SbAsTe3 (Pm, monoclinic), Pm atomic arrangement with 50% mixed pairs | DFT-LDA (remark: doubtful: it includes the strain energy of another functional's geometry) | configurational energy (P21/m ordering taken as zero): 0.147 meV atom⁻¹
Sc3AlN4 (P2/m, monoclinic) | GGA-PBEsol | configurational energy (P21/m ordering taken as zero): 21.71 meV atom⁻¹
TeAsI (Cm, monoclinic), Pm atomic arrangement with 50% mixed pairs | MACE-MPA-0+D3(BJ) (machine-learned potential) | configurational energy (P21/m ordering taken as zero): -3.606 meV atom⁻¹